DFT results

* cubic yttrium(III) oxide, Si_Y–V_O pair, charge 0, spin 1/2, on the Y site with 6 O at a mean 2.28 Å, about C1 symmetry: r2SCAN on HSE06 geometries (remark: this charge is never the stable one) spin population summed over all O atoms 0.29 electrons, spin population summed over all Si atoms 0.41 electrons, spin population summed over all Y atoms 0.30 electrons
* rutile titanium(IV) oxide, Ru_Ti, charge -1, spin 1/2, about D2h symmetry: DD-PBE0 on HSE06 geometries spin population summed over all O atoms 0.18 electrons, spin population summed over all Ru atoms 0.80 electrons, spin population summed over all Ti atoms 0.02 electrons